r2SCAN molecular dynamics run on clean (111) surface of platinum, one impact of a neutral 14.3 eV Xe atom, incident at 45° from the normal, on a line that passes 1.59 Å from Pt at the top and 1.69 Å from Pt at the top, slab at 0 K, depths below the host's highest atom, negative above it (remark: one trajectory, not a mean) finished: distance from the projectile to the nearest atom at 1.3 fs = 4.43 Å, distance from the projectile to the nearest atom at 16.5 fs = 3.90 Å, distance from the projectile to the nearest atom at 30.6 fs = 3.46 Å, distance from the projectile to the nearest atom at 44.8 fs = 3.10 Å, distance from the projectile to the nearest atom at 59.1 fs = 2.65 Å, distance from the projectile to the nearest atom at 74 fs = 2.21 Å